Calculated properties

[PBE+D3(BJ)] Al5 Cu2 [P-1, #2], (0 1 0) face, 11.3 Å thick layer: electronic density of states near the Fermi level (within about 0.2 eV) = 0.351 states/eV per atom
[GGA-PBE] ordered CdS0.6Se0.4 [R-3m, #166] (remark: doubtful): electronic density of states near the Fermi level (within about 0.2 eV) = 0.105 states/eV per atom